| Formula | Symmetry | Case | Functional | Result |
|---|---|---|---|---|
| hexagonal Ti₆SnBi₂ | P-62m, no. 189 | - | DFT-PBEsol | volume 19 Å³/atom |
| trigonal Mg₃Cd₂HgSe₆ | P3m1, no. 156 | - | PET-OMat-S (machine-learned potential) | elastic stiffness constant C44 14.06 GPa; polycrystalline Poisson's ratio ν (Hill average) 0.344; speed of sound (longitudinal, polycrystalline) 3.701 km/s; polycrystalline transverse sound velocity 1.803 km/s; elastic Debye temperature θD 197.3 K |
| tetragonal Zr₄CuIn₃ | P4/mmm, no. 123 | - | r2SCAN+SOC | volume 21 Å³/atom |
| α-UH₂O₄ | - | +3% biaxial strain in the (100) plane | SevenNet-l3i5 (machine-learned potential) | energy relative to the unstrained structure 4.386 meV per atom; direction-averaged in-plane stress σip (positive for tension) 1.795 GPa |
| trigonal MgZn₃Se₂Te₂ | P3m1, no. 156 | - | DFT-PBEsol | harmonic mean of the directional hole effective masses 0.298 m_e |
| Zn2PN3 | Cmc21 | -2.4% uniaxial strain along [100] | DFT-PBEsol | volume 10 Å³/atom |
| trigonal Nb₃TiC₂Sn₂ | P3m1, no. 156 | - | PET-OMAD-S (machine-learned potential) | formation enthalpy -0.6 eV atom⁻¹ |
| monoclinic TiV₆Mn₂ | C2/m, no. 12 | - | HISS | average DOS within approximately ±0.2 eV of the Fermi level 0.524 states/eV per atom |
| CoNi2Cu2Al5 | P4mm | - | PET-OMat-S (machine-learned potential) | Voigt–Reuss–Hill shear modulus 55.99 GPa; Hill Young's modulus EH 148.5 GPa; elastic stiffness constant C11 172.7 GPa; elastic stiffness constant C12 128.9 GPa; elastic stiffness constant C13 127.0 GPa; elastic stiffness constant C33 169.1 GPa |
| rhombohedral Si₇C₆Ge | R3m, no. 160 | at 1 GPa | GFN1-xTB (tight binding) | average DOS within approximately ±0.4 eV of the Fermi level 0.228 states/eV per atom |
| orthorhombic CdHg₂ZnO₄ | Cmmm, no. 65 | - | DFT-r2SCAN | formation enthalpy -0.8 eV atom⁻¹ |
| tetragonal Cu₄STe₃ | P4mm, no. 99 | on the lattice of Fe4STe3 | TM | average DOS within approximately ±0.2 eV of the Fermi level 0.549 states/eV per atom |